| Crystal | Symmetry | Theory | Remark | MgMn6Sn6–MgMn6Ge6 mixing energy (P6/mmm endmembers as reference) [meV atom⁻¹] |
|---|---|---|---|---|
| MgMn6Sn5Ge | P6mm, no. 183 | DFT (LDA) | doubtful: it includes the strain energy of another functional's geometry | 46.06 |